According to GGA-PBEsol, La3Zn2Ga (space group Cmmm) has a ΔHf of -0.4 eV/atom.